Simulation summary

We ran r²SCAN on the tantalum vanadium antimonide TaVSb4 (space group Cm, #8) and found that its mean Bader charge (Ta) is 0.96 e, its mean Bader charge (V) is 0.91 e and its mean Bader charge (Sb) is -0.47 e.

We ran r²SCAN on Ni2In-type Zr2Al and found that its mean Bader charge (Zr) is 0.65 e and its mean Bader charge (Al) is -1.30 e.

When V3Mo2Fe intermetallic (space group P4/mmm, #123) is calculated with r²SCAN, the mean Bader charge (V) is 0.69 e, the mean Bader charge (Mo) is -0.66 e and the mean Bader charge (Fe) is -0.75 e.

We ran r²SCAN on TbAuAl intermetallic (space group Pnma, #62) and found that its mean Bader charge (Tb) is 1.59 e, its mean Bader charge (Au) is -2.79 e and its mean Bader charge (Al) is 1.19 e.

We ran r²SCAN+rVV10 on Cu2InGeTe4 (space group I-42m, #121) and found that its mean Bader charge (Cu) is 0.21 e, its mean Bader charge (In) is 0.77 e, its mean Bader charge (Ge) is 0.41 e and its mean Bader charge (Te) is -0.40 e.

When the europium platinum hydride EuPtH6 (space group R-3m, #166) is calculated with r²SCAN, the mean Bader charge (Eu) is 1.60 e, the mean Bader charge (Pt) is 0.02 e and the mean Bader charge (H) is -0.27 e.

We ran r²SCAN on TiNbCP (space group P-3m1, #164) and found that its mean Bader charge (Ti) is 1.63 e, its mean Bader charge (Nb) is 1.58 e, its mean Bader charge (C) is -1.91 e and its mean Bader charge (P) is -1.30 e.

We ran r²SCAN on MgAg14Sn intermetallic (space group P4/mmm, #123) and found that its mean Bader charge (Mg) is 1.55 e, its mean Bader charge (Ag) is -0.13 e and its mean Bader charge (Sn) is 0.33 e.

When C7H8O5 (space group C2/c, #15) is calculated with r²SCAN+rVV10, the mean Bader charge (C) is 0.73 e, the mean Bader charge (H) is 0.11 e and the mean Bader charge (O) is -1.19 e.

When MgAu2Al (space group Fm-3m) is calculated with r²SCAN, the mean Bader charge (Mg) is 1.65 e, the mean Bader charge (Au) is -1.62 e and the mean Bader charge (Al) is 1.60 e.

When Ba8NiAg2 intermetallic (space group C2/m, #12) is calculated with r²SCAN+rVV10, the mean Bader charge (Ba) is 0.54 e, the mean Bader charge (Ni) is -1.63 e and the mean Bader charge (Ag) is -1.36 e.

We ran r²SCAN on W2Rh5Pt5 intermetallic (space group C2/m, #12) and found that its mean Bader charge (W) is 1.34 e, its mean Bader charge (Rh) is -0.07 e and its mean Bader charge (Pt) is -0.47 e.

When HfTi2Al2 intermetallic (space group P4/mbm, #127) is calculated with r²SCAN, the mean Bader charge (Hf) is 0.57 e, the mean Bader charge (Ti) is 0.86 e and the mean Bader charge (Al) is -1.14 e.

When the strontium yttrium telluride SrY4Te6 (space group Cmcm, #63) is calculated with r²SCAN+rVV10, the mean Bader charge (Sr) is 1.49 e, the mean Bader charge (Y) is 1.74 e and the mean Bader charge (Te) is -1.41 e.

We ran r²SCAN on La2CoGa4Sn2 intermetallic (space group I4/mmm, #139) and found that its mean Bader charge (La) is 1.34 e, its mean Bader charge (Co) is -0.23 e, its mean Bader charge (Ga) is -0.36 e and its mean Bader charge (Sn) is -0.49 e.

We ran r²SCAN+U+rVV10 on (H3O)FeMo2O8·2H2O (space group P1) and found that its mean Bader charge (Fe) is 2.03 e, its mean Bader charge (Mo) is 2.76 e, its mean Bader charge (O) is -1.11 e and its mean Bader charge (H) is 0.66 e.

When Ti3NiIr2InAl2 (space group Amm2, #38) is calculated with r²SCAN, the mean Bader charge (Ti) is 1.45 e, the mean Bader charge (Ni) is -2.34 e, the mean Bader charge (Ir) is -2.59 e, the mean Bader charge (In) is -0.06 e and the mean Bader charge (Al) is 1.61 e.

When Hg3S2F2 (space group I213) is calculated with r²SCAN, the mean Bader charge (Hg) is 0.80 e, the mean Bader charge (S) is -0.42 e and the mean Bader charge (F) is -0.78 e.

When CuMn2(PO4)3 (space group P-1, #2) is calculated with r²SCAN+U, the mean Bader charge (Cu) is 1.38 e, the mean Bader charge (Mn) is 2.05 e, the mean Bader charge (P) is 3.89 e and the mean Bader charge (O) is -1.43 e.

When Mg5In5Sn2 intermetallic (space group C2/m, #12) is calculated with r²SCAN, the mean Bader charge (Mg) is 1.42 e, the mean Bader charge (In) is -0.80 e and the mean Bader charge (Sn) is -1.53 e.

When SiP2Se6 (space group R3, #146) is calculated with r²SCAN+rVV10, the mean Bader charge (Si) is 1.70 e, the mean Bader charge (P) is 0.36 e and the mean Bader charge (Se) is -0.40 e.

When the lanthanum platinum phosphide La2PtP2 (space group P63/mmc, #194) is calculated with r²SCAN, the mean Bader charge (La) is 1.70 e, the mean Bader charge (Pt) is -0.91 e and the mean Bader charge (P) is -1.25 e.

When Sb6O7(SO4)2 (space group Ccc2) is calculated with r²SCAN, the mean Bader charge (Sb) is 2.05 e, the mean Bader charge (O) is -1.36 e and the mean Bader charge (S) is 4.04 e.

We ran r²SCAN on the francium americium fluoride Fr3AmF8 (space group I4/mmm, #139) and found that its mean Bader charge (Fr) is 0.95 e, its mean Bader charge (Am) is 2.86 e and its mean Bader charge (F) is -0.72 e.